Simulation summary

fluorinated rutile SnO2(110), with 9.3 F per nm², ligand transfer F* + Hacac → acac* + HF, which hands acac to a top Sn atom (originally bonded to 5 O and 1 F), 1.29 nm² cell by r2SCAN+rVV10 (remark: its electronic state is in doubt; sensitive to the slab's thickness; the product has a lower form) => new oxygen–tin bond length in the product 2.01 Å